| Crystal | Space group | System | Functional | Result |
|---|---|---|---|---|
| tetragonal Ba1 La2 S1 Sc2 Si2 | P4/nmm, #129 | - | r2SCAN | volume 27.7 A^3/atom |
| Na18MnV5Cl36 | P2 | - | HSE06 | density ρ 2.09 g/cc; E_compound − E_competing phases 35 meV per atom |
| orthorhombic Co1 Ge2 Th1 | Cmcm, #63 | (010) surface plane, spin-unpolarized | r2SCAN | vacuum work function 4.73 eV |
| tetragonal Al1 Ba1 Na1 Pd1 S4 | I-4, #82 | - | HSE06 | volume 22.6 A^3/atom |
| Zn11SnTe8Se4 | P1 | - | r²SCAN+rVV10 | density ρ 5.60 g/cc |
| orthorhombic B9 Mn8 Si2 V1 | Cmcm, #63 | element: Si | r2SCAN | specific surface energy of the easiest face in its most favourable termination 1.87 J m⁻²; work function Φ for the most stable facet and termination 4.97 eV; silicon share of the lowest-energy facet viewed down the surface normal 88 % |
| tetragonal As2 Ir2 Tl1 | I4/mmm, #139 | (001) surface plane | r2SCAN | specific surface energy 0.15 J m⁻² |
| monoclinic F15 Li1 Ti1 V2 | P2_1, #4 | - | r²SCAN+U+rVV10 | elastic shear modulus 16 GPa; Young's modulus 39 GPa |